hydroxylated α-Al<sub>2</sub>O<sub>3</sub>(0001) with a bridging OH density of 15.3 nm⁻², band of the rock of CH3 bonded to Si (the 2nd highest in wavenumber of 3 such; 2 modes per cell) at the reacting site before the step O-SiMe3* + Al2Me6 → O-Al2Me5* + SiMe4 (earlier: SiMe3(NMe2) binds at O-H and loses NMe2 as HNMe2), 1.4 nm² cell / r2SCAN+rVV10 / relative weight of the specified vibration in the band: 57 %
C in Fd-3m, no. 227, substitutional Ag impurity (AgC), charge -2, spin 1/2, about Cs symmetry, nucleus: C with 4 C at 1.54 to 1.57 Å, 4.64 Å from the atom with the most spin / DFT-HSE06 / A(¹³C) principal value (smallest in magnitude): 11.1 MHz / intermediate-magnitude principal value of the ¹³C hyperfine tensor: 11.2 MHz / principal ¹³C hyperfine coupling constant of largest magnitude: 13.7 MHz / core-polarization contribution to the ¹³C isotropic hyperfine coupling constant: -0.54 MHz
amorphous indium gallium zinc oxide with an atomic ratio of In:Ga:Zn = 5:1:6, In atom (bonded to 5 O; 2.80 Å from the defect) at an O vacancy (charge 0; the missing O was bonded to 3 In and 1 Zn; nearest metals Zn at 1.6 Å, In at 2.1 Å, In at 2.3 Å, In at 2.8 Å and In at 2.9 Å) / DFT-r2SCAN (remark: such values missed their lab check, which had only other elements; a learned potential made the glass) / C_Q(¹¹⁵In): -201 MHz / electric-field-gradient (EFG) asymmetry η: 0.52
amorphous In-Ga-Zn oxide (In:Ga:Zn = 1:4:1), O atom (neighbours Ga at 1.91 Å (which has 4 O), Ga at 1.92 Å (5 O), Ga at 2.02 Å (5 O), Zn at 2.04 Å (3 O); 2.34 Å from the defect) at an O vacancy holding two H (charge 0; as two H on metals; the missing O was bonded to 1 In, 1 Ga and 2 Zn; nearest metals Zn at 1.9 Å, Zn at 2.0 Å, In at 2.2 Å, Ga at 2.3 Å and Ga at 3.6 Å) / DFT-r2SCAN (remark: such values missed their lab check; a learned potential made the glass; includes a lasting rearrangement of the glass) / ¹⁷O quadrupolar coupling constant C_Q: 1.15 MHz / electric-field-gradient (EFG) asymmetry η: 0.41
AlNb<sub>3</sub> in Pm-3n, no. 223, Al randomly substituted for Nb, 6.2 per 100 lattice sites, or 8% of the Nb sites / r2SCAN on PBEsol geometries / electronic density of states at the Fermi energy, N(E<sub>F</sub>): 1.0 states/(eV atom)
reaction Ni(CH2CHCH2)(Cp)* → Ni(cyclo[CCHCHCHCH])(CH2CHCH2)* + H* on Ni-terminated δ-Ni2Si(100) (axes b < a < c) precovered with 22.9 Ni per nm², 1.05 nm² cell / rev-vdW-DF2 (remark: this method missed its lab check on clean surfaces' barriers; the program warned about an electronic state) / transition-state level on the energy profile, with the gas-phase reactant as zero: -3.26 eV / TS energy shift, covered minus clean surface, gas-referenced: -1.43 eV
4H-SiC in P6<sub>3</sub>mc, no. 186, Cl–Mg defect pair (ClC–MgSi), 4H polytype, charge +1, on the C site with 4 Si at 1.89 Å and the Si site with 4 C at 1.89 to 1.90 Å, atom: Mg with 3 C at 2.01 Å and 1 Cl at 2.33 Å, part of the defect / DFT-r2SCAN / Mg Bader charge q (ground state): 1.55 e
Ta<sub>2</sub>N in P-3m1, no. 164, free-standing [2-1-10] nanowire (d = 0.58 nm), 6 atoms per repeat, as Ta4N2 / PBEsol on rescaled r2SCAN geometries (remark: this method missed its lab check on elements' work functions) / electron work function: 3.76 eV
MgO, Ar interstitial (Ar<sub>i</sub>), in the lowest form on its migration path / DFT-PBEsol (remark: a rival form or path lies close; not checked against measurements) / lowest principal elastic dipole moment at charge 0 (positive sign: defect expands the lattice): 33.2 eV / P<sub>2</sub> (q = 0), elastic dipole tensor eigenvalue with P<sub>1</sub> ≤ P<sub>2</sub> ≤ P<sub>3</sub> (positive for expansion): 33.2 eV / P<sub>1</sub> in the 0 charge state (elastic dipole principal values ordered P<sub>1</sub> ≥ P<sub>2</sub> ≥ P<sub>3</sub>, positive for dilatation of the crystal): 34.4 eV
alpha-quartz SiO<sub>2</sub>, F–H defect pair (F<sub>O</sub>–H<sub>i</sub>), net spin 1 μB at charge +1 and 0 μB at charge 0 / DFT-r2SCAN (remark: one charge is never the lowest (negative U); one vibration describes it poorly; such barriers missed their lab check, and real ones can be far lower) / classical e⁻ capture barrier (CCD curve crossing, q<sub>initial</sub> = +1): 1.81 eV
LaF<sub>3</sub>(0001) facet, ligand transfer F* + AlCl2(CH3) → Cl* + AlFCl(CH3), which hands Cl to a top La atom (originally bonded to 9 F), 1.33 nm² cell / transition-state theory on HSE06-D3(BJ)//r2SCAN+rVV10 (remark: r2SCAN+rVV10 missed its lab check on barriers; a higher saddle may lie on the way; a lower path may exist; other bonds change too; the products lie above the transition state) / log10 k (k in s⁻¹) at 150 °C, starting from the adsorbed state: 1.6 / log10 k (k in s⁻¹) at 250 °C, starting from the adsorbed state: 3.6 / log10 k (k in s⁻¹) at 350 °C, starting from the adsorbed state: 5.0
Ir(cyclo[C(CH<sub>2</sub>)CHCHCHCH])/Ir(211) with a preadsorbed O coverage of 3.7 atoms nm⁻², 1.09 nm² cell / optB88-vdW//rev-vdW-DF2 (remark: the same calculation in rev-vdW-DF2 missed its lab check on clean surfaces; an adsorbate's ring lies on the surface, and has nearly left its metal; it binds differently on the clean surface) / weakening of adsorption relative to the clean surface (positive if weaker): 0.90 eV
clean (-111) face of ZrO<sub>2</sub> in the monoclinic phase, surface O atom (bonded to H and 2 Zr; donating an H bond to I; 0.1 Å above the adsorbate-free surface's top heavy atom) beside reacted HI (split into I (on Zr) and H (on O)), coverage 0.75 per nm² / HSE06 ΔSCF on r2SCAN+rVV10 geometries (remark: its lab check passed, but had no case like this; other products may be lower) / O 1s binding energy (referenced to the vacuum level of the adsorbate-free surface, calibrated to one measured line): 536.55 eV / binding energy offset of the oxygen 1s photoemission peak from the substrate's own peak: 1.37 eV
bare (10-10) surface of wurtzite ZnO, etch step NF3(g) → F (on 1 Zn) + F (on 2 Zn) + NF (on 1 O), with the surface's Zn-O formed, and Zn-O parted (NF3 breaking its N-F bond), 1.34 nm² cell / rev-vdW-DF2//r2SCAN+rVV10 (remark: not checked against measurements; a lower path may exist) / ΔE‡ relative to the adsorbed reactants: 0.27 eV / barrier height relative to the separated reactants: 0.00 eV / reverse activation energy: 2.75 eV / effective activation energy E<sub>a</sub>,eff (greatest rise from any state to any later state): 0.27 eV
protolytic elimination of HCl from Ti(CH<sub>3</sub>)Cl<sub>3</sub> + CH<sub>3</sub>OH to form Ti(CH<sub>3</sub>O)(CH<sub>3</sub>)Cl<sub>2</sub> in the gas phase / ωB97M-V//ωB97X-D3(BJ) (remark: this method missed its lab check on activation energies) / ΔH‡(298 K) relative to separated reactants on the singlet surface: 16.5 kJ/mol
InN, Ir at the In position (IrIn) / DFT-r2SCAN (remark: the spin is unsure) / number of unpaired electrons in the +3 charge state: 1 / number of unpaired electrons in the +2 charge state: 0.0 / Ir local moment for q = +3 (PAW sphere): 0.36 Bohr magnetons
clean (001) face of HfO<sub>2</sub> in the monoclinic phase, N atom (bonded to 2 C and Hf; one of 2 alike) of intact adsorbed Hf(NMe2)4, coverage 0.95 per nm² / PBEsol ΔSCF on r2SCAN+rVV10 geometries (remark: its lab check passed, but had no case like this; the surface is metastable, as it has a lower form; partly dissociated, with a bond stretched by over 18%; includes a rearrangement of the slab) / N 1s binding energy (referenced to the vacuum level of the adsorbate-free surface, calibrated to one measured line): 402.97 eV
ordered Hf<sub>0.5</sub>Zr<sub>0.5</sub>O<sub>2</sub> in Pc, no. 7, La–W defect pair (LaZr–WHf), polar orthorhombic phase, Hf and Zr in alternate (001) planes, charge -2, spin 3/2, about C1 symmetry, nucleus: O with 1 Hf at 2.03 Å and 2 Zr at 2.04 to 2.15 Å, 2.85 Å from the atom with the most spin / PBEsol on HSE06 geometries (remark: the sign means little, as η is near 1) / nuclear quadrupole coupling constant of ¹⁷O: 0.90 MHz
non-crystalline In-Zn oxide of metal composition In:Zn = 5:1, In atom (with a share of the trapped electrons; neighbours O at 2.06, 2.14 and 2.21 Å; nearest metal In at 2.94 Å; 1.52 Å from the defect) at an O vacancy with one H 2.8 Å away (charge -1; as H on metal; the missing O was bonded to 3 In; the metals nearest to the vacant site are In at 1.5 Å, In at 1.9 Å, In at 2.3 Å, In at 2.8 Å and In at 3.4 Å) / HSE06 ΔSCF on r2SCAN geometries (remark: not checked against measurements; a learned potential made the glass; metals trap two of the electrons, and in HSE06 such forms are almost never as stable as charge +1; without the cell's charged background, about 0.2 eV higher per unit of positive charge) / ΔBE(In 3d) relative to the In mean in the defect-free film: 0.15 eV
In at the Σ5 (310)[001] symmetric tilt grain boundary in fcc Rh, substituting for Rh 2.3 Å from the boundary plane, one solute atom per 0.91 nm² / DFT-r2SCAN (remark: this method missed its lab check) / dopant or impurity segregation energy, bulk Rh substitutional site as zero (negative if trapped): -0.16 eV
GaN, Os at the Ga position (OsGa), charge 0, spin 1/2, about Cs symmetry, nucleus: Ga with 4 N at 1.92 to 1.95 Å, 3.36 Å from the atom with the most spin, mean of 2 alike / DD-PBE0 on HSE06 geometries / nuclear quadrupole coupling constant (NQCC) of gallium-69: -3.97 MHz / net spin within the atom's Voronoi cell: 0.018 electrons
amorphous In-Ga-Zn oxide (In:Ga:Zn = 2:3:1), O atom (bonded to 2 In and 1 Zn at 1.88 to 2.09 Å), defect-free, quenched sample 4 / HSE06 on r2SCAN geometries (remark: such values missed their lab check; a learned potential made the glass) / ¹⁷O quadrupolar coupling constant C_Q: 6.30 MHz
AlN, Li–Mg defect pair (LiAl–MgAl), in its lowest form at each charge / DFT-HSE06 (remark: the pair may not be bound; not checked against measurements) / Fermi level above E<sub>V</sub> at which the stable charge state changes between -1 and -2, for a hydrostatic volume change of -1.5%: 1.580 eV / Fermi level above E<sub>V</sub> at which the stable charge state changes between -1 and -2, for a hydrostatic volume change of +1.5%: 1.594 eV / (-1/-2) charge transition level above the VBM at -2% biaxial strain in the (001) plane: 1.832 eV / (-1/-2) charge transition level above the VBM at +2% biaxial strain in the (001) plane: 1.357 eV / defect level E(-1/-2) − E<sub>v</sub> in the most stable orientation, uniaxially stressed along [100] to -1% strain: 1.648 eV / defect level E(-1/-2) − E<sub>v</sub> in the most stable orientation, uniaxially stressed along [100] to +1% strain: 1.563 eV
TaAs in I4<sub>1</sub>md, no. 109, free-standing [110] nanowire (d = 1.62 nm), 58 atoms per repeat, as Ta29As29 / DFT-r2SCAN (remark: not checked against measurements; partly reconstructed from the ideal cut; a lower structure may have been missed) / formation energy per atom relative to the parent bulk crystal at 0 K: 0.424 eV/atom / (E − E<sub>bulk</sub>)/A at 0 K (A the nominal surface area): 1.59 J m⁻²